Calculated properties

AlAu₄Zn₃ (space group I4/mmm)
functional: DFT (r2SCAN)
imaginary dielectric function ε2 (interband only) at 3 eV: 9.0
imaginary dielectric function ε2 (interband only) at 5 eV: 3.2

RhSi₂Ta₂ (space group C2/m)
functional: DFT (r2SCAN)
density of states at the Fermi energy: 0.31 per eV per atom

La2Zn5Al3 (space group P-4m2)
functional: DFT (r2SCAN)
L*: 82
a* (CIELAB colour): -2
CIE 1976 b* coordinate: 2
C* value in CIELAB color space: 3

HfLi₂Rb₂Se₄ (space group C2/m)
functional: hybrid DFT (HSE06)
theoretical band-gap energy: 1.9 eV